Simulation summary

PBEsol gives In2Al2N3P in Cm (+1.5% strain along [001], no Poisson relaxation) a total energy per atom referenced to zero strain of 2.147 meV/atom and a uniaxial stress (+ tensile, − compressive) of 3.030 GPa.

SevenNet-0 (machine-learned potential) gives Mg3HgS3Te in Pmm2 a minimum optical phonon frequency ω_min at the Γ point (imaginary modes negative) of 26.77 cm⁻¹.

MACE-MPA-0 (machine-learned potential) predicts that Mg6In2O in P4/mmm has a Voigt–Reuss–Hill shear modulus of 19.82 GPa, a Young's modulus (Voigt–Reuss–Hill average) of 51.91 GPa, an elastic stiffness coefficient c11 of 64.11 GPa, an elastic stiffness coefficient c12 of 34.48 GPa, an elastic stiffness coefficient c13 of 37.72 GPa and an elastic stiffness coefficient c33 of 60.22 GPa.

PBEsol gives MgMoCu2 in P4/mmm (remark: doubtful) a phonon resistivity ρph perpendicular to c at T = 300 K of 9.636 μΩ-cm, a c-axis electron-phonon resistivity at 300 K of 26.24 μΩ-cm, an electron-phonon interaction constant lambda of 0.413 and a conduction-electron mean free path at 300 K of 10.81 nm.

WC predicts that KAg2PS4 in I-42m has an E_f of -0.5 eV atom⁻¹.

r2SCAN predicts that CdMg3S3Se in Pmm2 has a theoretical band gap of 3.0 eV.

PBEsol+DMFT gives MnGa2Al6 in P-62m a theoretical band gap of 0.0 eV.

LDA predicts that Mg2C3 in Pnnm (-2.4% biaxial strain in the (001) plane) has a minimum optical phonon frequency ω_min at the Γ point (imaginary modes negative) of 100.1 cm⁻¹, an ε∞ (isotropic average) of 5.649 and a long-wavelength index of refraction (isotropic average) of 2.377.

PBEsol predicts that SrAl2Te4 in P4/nbm ((110)-plane biaxial strain: -1%) (remark: without LO-TO splitting) has a top zone-centre optical mode of 363 cm⁻¹.

PBEsol+D3 gives ordered MgSe0.25Te0.75 in R3m (-2.4% biaxial strain in (0001), no Poisson relaxation) a total energy per atom referenced to zero strain of 10.71 meV/atom and a mean biaxial stress (tension positive) of -2.503 GPa.

r2SCAN gives chalcopyrite ZnGeSb2 an average volume per atom of 28 Å³ per atom.

LDA predicts that Pt5PdGe2Si in Amm2 has an E_f of -0.5 eV atom⁻¹.